First-principles data

Compound & Space group & Functional & Result \\
\hline
TaSiAs & P4/nmm & r2SCAN meta-GGA & elastic constant (C11) 303 GPa; elastic constant (C12) 101 GPa; elastic constant (C13) 94.5 GPa; elastic constant (C33) 341 GPa; elastic constant (C44) 93.2 GPa; elastic constant (C66) 148 GPa \\
C26H24N2NiO2S4 & P-1 & r2SCAN+rVV10 & elastic constant (C11) 17.3 GPa; elastic constant (C12) 8.1 GPa; elastic constant (C13) 10.7 GPa; elastic constant (C22) 18.6 GPa; elastic constant (C23) 12.0 GPa; elastic constant (C33) 23.0 GPa \\
V3Cr3Ge2 & R32 & r2SCAN meta-GGA & elastic constant (C11) 289 GPa; elastic constant (C12) 42.2 GPa; elastic constant (C13) 32.8 GPa; elastic constant (C33) 252 GPa; elastic constant (C44) 133 GPa; elastic constant (C14) 16.9 GPa \\
Ba2CuSi3 & Fmmm & r2SCAN meta-GGA & elastic constant (C11) 134 GPa; elastic constant (C12) 27.7 GPa; elastic constant (C13) 25.1 GPa; elastic constant (C22) 106 GPa; elastic constant (C23) 25.7 GPa; elastic constant (C33) 134 GPa \\
AgIn(HPO4)2 & P21/c & r2SCAN meta-GGA & elastic constant (C44) 22.1 GPa; elastic constant (C55) 28.7 GPa; elastic constant (C66) 15.5 GPa; elastic constant (C15) 7.8 GPa; elastic constant (C25) 11.2 GPa; elastic constant (C35) -1.6 GPa \\
Na3Mg(CO3)2Cl & Fd-3 & r2SCAN meta-GGA & elastic constant (C11) 92.1 GPa; elastic constant (C12) 35.2 GPa; elastic constant (C44) 37.9 GPa \\
Y2MgPtO6 & P2_1/c & r2SCAN meta-GGA & elastic constant (C44) 93.8 GPa; elastic constant (C55) 63.4 GPa; elastic constant (C66) 100 GPa; elastic constant (C15) -6.9 GPa; elastic constant (C25) -8.1 GPa; elastic constant (C35) 17.5 GPa \\
C22H24N2O6S & P1 & r2SCAN+rVV10 & elastic constant (C24) 1.4 GPa; elastic constant (C25) -1.0 GPa; elastic constant (C26) -0.9 GPa; elastic constant (C34) 3.4 GPa; elastic constant (C35) 0.2 GPa; elastic constant (C36) -1.8 GPa \\